DFT results

With PBE+D3(BJ), we obtain for a sheet of Cu2WS2Se2 in Fmm2 (2 layers) a computed Eg (direct) of 1.461 eV.
Calculations on a two-dimensional structure of Hf3S4Se2 in C2/m, monoclinic (2 layers) with PBE+D3(BJ) yield a computed Eg (direct) of 0.853 eV.